Crystal & Space group & Case & Functional & Result \\
\hline
BiSBr & P21/m & -1.6% biaxial strain in the (100) plane & rVV10 & strain-induced change in total energy 2.082 meV/atom; ⟨σ_∥⟩ (tension positive) -0.698 GPa \\
cubic perovskite SrSiO3 & - & uniaxial strain ∥ [110]: -2.4% & DFT-LDA & strain-induced change in total energy 7.888 meV/atom; axial stress under uniaxial loading (tensile positive) -11.21 GPa \\
zinc-blende BAs & - & shear strain of +1.8% between the [110] and [001] directions & BEEF-vdW & strain-induced change in total energy 2.038 meV/atom; shear stress 2.582 GPa \\
BaSr3Mg2As4 & Cm & +1.5% uniaxial strain along [001] & r2SCAN meta-GGA & strain-induced change in total energy 0.968 meV/atom; axial stress under uniaxial loading (tensile positive) 0.694 GPa \\